{"formula": "otherwise H-covered Si(110)", "case": "gain peak (mostly the symmetric Ge-H stretch of GeH3 bonded to Si) in the infrared difference spectrum (after less before, reacting groups only, field normal to the surface, 20 cm-1 line width) of the step GeH4(g) → GeH3* + H* (at two bonded surface atoms (bare Si and bare Si)), 1.3 nm² cell", "xc": "r²SCAN+rVV10", "remark": "the product may have lower forms", "harmonic normal-mode frequency [cm-1]": 2113}
{"formula": "thermal ALD of MoSi2 on Si-terminated tetragonal MoSi2(112) from Mo((CH3)3CN)2(N(CH3)2)2, then SiH4, then H2", "case": "doses: 10 Pa for 2 s then 100 Pa for 10 s then 100 Pa for 10 s, with 5 s purges", "xc": "a mean-field microkinetic model on RPBE//rev-vdW-DF2 (worse than guessing on published processes)", "remark": "this model missed its lab check; growth from the precursor alone may be false; the model has no sink for the precursor's carbon, so any that stays limits growth; saturation is unsure, as dense layers rebuild the surface; no growth of MoSi2; that may be false, as this functional puts deposition too far uphill", "net Mo loading per cycle at T = 100 °C [atoms/nm²]": 0.00, "net Si loading per cycle at T = 100 °C [atoms/nm²]": 0.00, "net Mo loading per cycle at T = 200 °C [atoms/nm²]": 0.00, "net Si loading per cycle at T = 200 °C [atoms/nm²]": 0.00, "net Mo loading per cycle at T = 300 °C [atoms/nm²]": 0.00, "net Si loading per cycle at T = 300 °C [atoms/nm²]": 0.00}
{"formula": "rutile TiO2", "sg": "P42/mnm", "case": "V_Ti defect, charge -1, spin 1/2, about C1 symmetry, nucleus: O with 3 Ti at 1.89 to 2.03 Å, 2.46 Å from the atom with the most spin", "xc": "HSE06", "remark": "this charge is never the stable one; the state is in doubt; the sign means little, as η is near 1", "eQV_zz/h at the ¹⁷O nucleus [MHz]": -1.74, "quadrupole asymmetry parameter": 0.93}
{"formula": "pristine Ru(0001)", "case": "reaction RuCp2 → C10H9Ru* + H* (by C-H scission; RuCp2 = bis(cyclopentadienyl)ruthenium) at a full inhibitor layer of butylphosphonic acid (bound by BuPO3H2 → PC4H10O3* + ½ H2; 5.7 per nm²), cell footprint 1.57 nm²", "xc": "optB88-vdW//r²SCAN+rVV10", "remark": "not checked against measurements; a structure isn't fully relaxed; an inhibitor lifts off the surface, over an unknown barrier; from a constrained structure, not a true saddle; includes a rearrangement of the surface; the inhibitors move aside, over an unknown barrier; the reference layer relaxed to a lower form", "transition-state level, with the zero of energy at the separated reactants [eV]": 4.46, "activation barrier relative to the adsorbed state [eV]": 5.18, "ΔE‡ shift of the TS level by the inhibitor (inhibited − uninhibited, best site on each) [eV]": 6.02}
{"formula": "gas-phase reaction Ru(dmbd)(CO)2 + Si(NH2)4 → RuH(NHSi(NH2)3)(dmbd)(CO)2", "case": "second reactant: a molecular model of an amino group; surface modeled: silicon nitride; dmbd: 2,3-dimethylbutadiene", "xc": "PBE0-D3(BJ)//ωB97X-D3(BJ)", "remark": "not checked against measurements; part of the path wasn't followed, so the barrier may be higher", "298 K activation enthalpy for the singlet channel measured from the separated-reactant asymptote [kJ mol⁻¹]": 76.5}
{"formula": "α-cristobalite SiO2(101) with 4.9 Q³ silanols/nm²", "case": "C atom (bonded to 3 H and C; 1.4 Å above the adsorbate-free surface's top heavy atom; one of 2 alike) of intact adsorbed InEt3, 0.61 nm⁻² coverage", "xc": "PBEsol ΔSCF on r²SCAN+rVV10 geometries", "remark": "not checked against measurements", "core-level C 1s binding-energy shift (relative to C bonded to 3 H and C in gaseous InEt3) [eV]": -0.93}
{"formula": "the gas-phase ion-pair formation e⁻ + Ru(O2CH) → Ru⁺ + O2CH⁻ + e⁻", "xc": "r²SCAN-D4//ωB97X-D3(BJ)", "remark": "not checked against measurements; an atom's spin-orbit lowering may be too small", "thermochemical threshold at 0 K [eV]": 7.80}
{"formula": "cyclo[CH2CH2CH2CH2CH2](ads) on W(110)", "xc": "r²SCAN+rVV10//rev-vdW-DF2", "remark": "the same calculation in rev-vdW-DF2 missed its lab check", "chemisorption or physisorption energy (negative if bound) [eV]": -0.69, "formation energy with CH4(g) and H2(g) as reference states [eV]": 3.24}
{"formula": "amorphous indium gallium zinc oxide with an atomic ratio of In:Ga:Zn = 3:2:1", "case": "Ga atom (bonded to 4 O at 1.85 to 1.90 Å), pristine, quenched model 2", "xc": "r²SCAN with semicore states", "remark": "such values missed their lab check; a learned potential made the glass", "⁷¹Ga quadrupolar coupling constant C_Q [MHz]": 11.5}
{"formula": "reaction H2O + SiF(OH)2(CH2SiH3) → SiH3(CH3) + SiF(OH)3 in aqueous solution", "case": "in pure water, 1 M undissociated molecules, continuum solvation only", "xc": "ωB97M-V/SMD//B3LYP-D4", "remark": "checked against only a few measurements", "ΔrG(25 °C) [kJ mol⁻¹]": -90.7, "electronic reaction energy [kJ mol⁻¹]": -76.7}
{"formula": "gas-phase dissociative ionization e⁻ + GaPhCl2 → GaCl2 + Ph⁺ + 2 e⁻", "xc": "ωB97M-V//ωB97X-D3(BJ)", "remark": "not checked against measurements", "thermochemical threshold at 0 K [eV]": 11.76}
{"formula": "Si3N4/Si(111) stack", "case": "model's 22 Si atoms bonded to three Si and one N in the Si in a stack", "xc": "PBEsol on HSE06 geometries", "remark": "atoms' shifts narrowly missed their lab check; one small model of the interface; the frozen core made Si's shifts 12% too large in test molecules", "avg. initial-state Si 2p CLS vs. mean BE of interior Si [eV]": 0.36, "minimum initial-state ΔBE(Si 2p) vs. mean line in the Si interior [eV]": 0.00, "highest initial-state Si 2p XPS chemical shift from the mean peak position inside the silicon [eV]": 0.85}
{"formula": "bare Mo(110) surface", "case": "Si atom (in C3H7Si; bonded to C, and to 4 Mo of the surface) of reacted Si(nPr)Cl3 (split into C3H7Si (on Mo) and 3 × Cl (on Mo)), 0.89 nm⁻² coverage", "xc": "PBEsol ΔSCF on r²SCAN+rVV10 geometries", "remark": "not checked against measurements; other products may be lower", "core-level Si 2p3/2 binding-energy shift (relative to Si bonded to C and 3 Cl in gaseous Si(nPr)Cl3, after adding the adsorbate-free surface's work function) [eV]": -5.23}
{"formula": "bare, unpassivated (-111) surface of the monoclinic polymorph of ZrO2", "case": "surface O atom (bonded to 2 Zr, and to Si of the adsorbate; 0.1 Å above the adsorbate-free surface's top heavy atom) beside reacted trisilylamine (split into SiH3 (on O) and H6NSi2 (on Zr)), 0.75 nm⁻² coverage", "xc": "r²SCAN+rVV10", "remark": "other products may be lower", "minimum O–Zr bond length [Å]": 2.20, "longest O–Zr bond length [Å]": 2.21, "bond length between surface O and adsorbate Si [Å]": 1.64}
{"formula": "rutile TiO2 supercell (8 formula units) with 1 Al substituting for Ti and 1 F for O", "case": "coherent epitaxial (101) film on SnO2, most stable of the arrangements tested, P1 structure", "xc": "DD-PBE0 on r²SCAN+rVV10 geometries", "remark": "not checked against measurements; for one orientation of the dopants", "calculated band gap Eg [eV]": 3.7}
{"formula": "the gas-phase ion-pair formation e⁻ + IrHCl3 → IrHCl2⁺ + Cl⁻ + e⁻", "xc": "PBE0-D3(BJ)//ωB97X-D3(BJ)", "remark": "not checked against measurements", "thermochemical threshold at 0 K [eV]": 8.48}
{"formula": "interstitial H in a non-crystalline In-Ga-Zn mixed oxide (In:Ga:Zn = 2:1:2 by moles of metal)", "case": "161-atom model no. 4, EF = E_CBM, chemical potential from ½H2", "xc": "HSE06 (relaxed in HSE06)", "remark": "a learned potential made the glass; not checked against measurements; corrected for the glass's own relaxation", "formation energy of the most favorable site in the +1 charge state [eV]": -1.41}
{"formula": "non-crystalline InGaZnO4", "case": "O atom (neighbours Ga at 1.85 Å (which has 4 O), Ga at 1.86 Å (3 O), Zn at 1.98 Å (4 O); 2.42 Å from the defect) at an O vacancy (charge +1; the missing O was bonded to 2 Ga and 2 Zn; nearest metals Ga at 1.6 Å, Zn at 1.9 Å, Zn at 2.4 Å, Ga at 2.4 Å and Zn at 3.5 Å)", "xc": "r²SCAN", "remark": "not checked against measurements; a learned potential made the glass; this form is never the stable one in HSE06", "¹⁷O a_iso [MHz]": -41.1, "smallest-magnitude principal value of the ¹⁷O hyperfine tensor [MHz]": -30.1, "¹⁷O hyperfine tensor eigenvalue of second-largest magnitude [MHz]": -30.7, "largest-magnitude ¹⁷O A-tensor principal component [MHz]": -62.5}
{"formula": "the gas-phase reaction MoO2(tBu-amd)2 → MoO2(tBu-amd) + tBu-amd", "case": "tBu-amd: N,N'-di-tert-butylacetamidinato", "xc": "a collision-limit estimate on ωB97M-V//PBE0-D3(BJ)", "remark": "not checked against measurements", "log10 of the upper-bound first-order rate constant (s⁻¹) in the high-pressure limit at 200 °C": -4.2, "log10 of the upper-bound first-order rate constant (s⁻¹) in the high-pressure limit at 300 °C": 0.6, "log10 of the upper-bound first-order rate constant (s⁻¹) in the high-pressure limit at 400 °C": 3.9}
{"formula": "amorphous indium gallium zinc oxide with an atomic ratio of In:Ga:Zn = 5:1:3", "case": "In atom (bonded to 6 O at 2.09 to 2.37 Å), pristine, quenched model 4", "xc": "r²SCAN", "remark": "such values missed their lab check, which had only other elements; a learned potential made the glass", "indium-115 quadrupolar coupling C_Q [MHz]": 232, "η (EFG)": 0.49}
{"formula": "the gas-phase reaction La(OtBu)3 + NH3 → La(NH2)(OtBu)2 + tBuOH", "xc": "ωB97M(2)//PBE0-D3(BJ)", "remark": "not checked against measurements; the saddle lies below the separated products; the reactants first form a complex; the barrier from the reactants' complex may be much higher", "Δ‡H (one step, 298 K, from separated reactants) [kJ mol⁻¹]": -6.6}
{"formula": "amorphous indium gallium zinc oxide with an atomic ratio of In:Ga:Zn = 5:1:6", "case": "O atom (neighbours Zn at 1.95 Å (which has 4 O), Zn at 2.06 Å (4 O), In at 2.14 Å (4 O), In at 2.24 Å (6 O); 2.94 Å from the defect) at an O vacancy (charge +1; the missing O was bonded to 2 In and 1 Ga; nearest metals Ga at 1.6 Å, In at 2.0 Å, Zn at 3.2 Å, Zn at 3.3 Å and In at 3.3 Å)", "xc": "LAK on r²SCAN geometries", "remark": "not checked against measurements; a learned potential made the glass; this form is never the stable one in HSE06", "¹⁷O a_iso [MHz]": -24.6, "smallest-magnitude principal value of the ¹⁷O hyperfine tensor [MHz]": -13.8, "¹⁷O hyperfine tensor eigenvalue of second-largest magnitude [MHz]": -14.1, "largest-magnitude ¹⁷O A-tensor principal component [MHz]": -46.0}
{"formula": "O interstitial in amorphous Ga2O3", "case": "peroxide dumbbell when relaxed at charge 0, O–Ga bonds of 1.89/2.02 Å at one end and 1.88/2.05 Å at the other, εF at CBM, vs. ½O2", "xc": "HSE06 (relaxed in HSE06)", "remark": "a learned potential made the glass; not checked against measurements, and a related check on crystals missed; one site in one model", "energy of formation for charge state 0 [eV]": 1.52, "energy of formation for charge state -1 [eV]": 0.36, "energy of formation for charge state -2 [eV]": -1.93}
{"formula": "clean RuAl(110) slab", "case": "Sn atom (in Cl2Sn; bonded to 2 Cl, and to Ru of the surface) of reacted SnCl4 (split into Cl2Sn (on Ru) and 2 × Cl (on Al and Ru)), 1.00 nm⁻² coverage", "xc": "PBEsol ΔSCF on r²SCAN+rVV10 geometries", "remark": "its lab check passed, but had no case like this; its calibration, in a metal, may not carry over; other products may be lower", "tin 3d5/2 electron binding energy below the Fermi level after calibration against a single experimental peak [eV]": 485.53}
{"formula": "an adatom of F on free-standing monolayer SnS (puckered)", "xc": "r²SCAN+rVV10 + SOC", "remark": "one charge is never the lowest in HSE06 (negative U); such values missed their lab check", "trap level Et − Ev (+1/0) [eV]": 0.78, "donor ionization energy (+1/0) [eV]": 1.01, "vacuum-aligned ε(+1/0) [eV]": -4.18, "acceptor ionization energy (0/−1) [eV]": 0.55, "trap depth Ec − Et (0/−1) [eV]": 1.24, "vacuum-aligned ε(0/-1) [eV]": -4.41}
{"formula": "gas-phase oxidative addition Ru(cod)(CO)2 + SiH4 → RuH(SiH3)(cod)(CO)2", "case": "cod: 1,5-cyclooctadiene", "xc": "ωB97X-D3(BJ)", "Hirshfeld charge of Ru in the first reactant [e]": 0.24, "reacting Si-H bond distance in reactant 2 [Å]": 1.48, "MBO of the reacting Si–H bond in reactant 2": 0.96, "Hirshfeld charge at the Si center of the second reactant [e]": 0.29}
{"formula": "bare Pd(111) surface", "case": "Cl atom (bonded to 3 Pd of the surface) of the adsorbed product of the step MoO2Cl2 → MoO2Cl* + Cl*, 0.95 nm⁻² coverage", "xc": "RPBE ΔSCF on r²SCAN+rVV10 geometries", "remark": "not checked against measurements; the product may have lower forms", "Cl 2p3/2 XPS chemical shift referenced to Cl bonded to Mo in the free MoO2Cl2 molecule after addition of the adsorbate-free surface's work function [eV]": -3.29}
{"formula": "gas-phase dissociative ionization e⁻ + Ag(CNMe) → Ag + CNMe⁺ + 2 e⁻", "case": "CNMe: methyl isocyanide", "xc": "PBE0-D3(BJ)//ωB97X-D3(BJ)", "remark": "not checked against measurements", "thermochemical threshold at 0 K [eV]": 11.50}
{"formula": "non-crystalline In-Zn oxide of metal composition In:Zn = 1:1", "case": "In atom (bonded to 6 O at 2.12 to 2.28 Å), pristine, quenched model 4", "xc": "HSE06 on r²SCAN geometries", "remark": "such values missed their lab check, which had only other elements; a learned potential made the glass", "indium-115 quadrupolar coupling C_Q [MHz]": 157}
{"formula": "amorphous In-Ga-Zn oxide (In:Ga:Zn = 1:4:1)", "case": "O vacancy (charge +1; the missing O was bonded to 3 Ga; nearest metals Ga at 1.7 Å, Ga at 1.9 Å, Ga at 2.6 Å, Zn at 3.4 Å and Ga at 3.4 Å)", "xc": "LAK on r²SCAN geometries", "remark": "not checked against measurements; a learned potential made the glass; this form is never the stable one in HSE06", "standard deviation of the complete electron paramagnetic resonance line shape from hyperfine coupling to indium, gallium and hydrogen nuclei [mT]": 59.5, "standard deviation of the full EPR spectrum due to In, Ga and H hyperfine splittings excluding the largest-contributing nucleus [mT]": 22.1, "normalized participation ratio of the spin density (~170-atom cell)": 0.043}
{"formula": "Ag", "sg": "Fm-3m", "case": "suspended (100)-oriented film, 1.23 nm in thickness,, thickness 6 ML, temperature 300 K, current direction [001]", "xc": "RPBE on rescaled r²SCAN geometries", "remark": "not checked against measurements", "ballistic conductance per width G/W at -0.2 eV relative to the Fermi level [G₀/nm]": 12.5, "ballistic conductance per width G/W at -0.1 eV relative to the Fermi level [G₀/nm]": 12.4, "ballistic conductance per width G/W at +0.1 eV relative to the Fermi level [G₀/nm]": 12.4, "ballistic conductance per width G/W at +0.2 eV relative to the Fermi level [G₀/nm]": 12.8}
{"formula": "wurtzite ZnO alloyed with Ca at 25% of the cation sites", "case": "fully relaxed, single Zn36Ca12O48 SQS, single domain", "xc": "LDA", "remark": "not checked against measurements", "piezoelectric tensor component e33 [C/m2]": 1.84, "piezoelectric tensor component e31 [C/m2]": -0.65, "piezoelectric tensor component e15 [C/m2]": -0.45, "e31,f piezoelectric coefficient of a substrate-clamped film [C/m2]": -2.04}